Simulation summary

Na5Li4Ca3O4 (P-3m1) by r²SCAN => density 1.76 g/cm³, energy above competing phases 87 meV/atom, cohesive energy 3.32 eV/atom, states at Fermi level 0.22 per eV per atom